Simulation summary

VW₂GeSi₅ (110) [I4mm], 6.8 Å thin film / HSE06 / N(E) within ~0.2 eV of E_F 0.493 states/eV per atom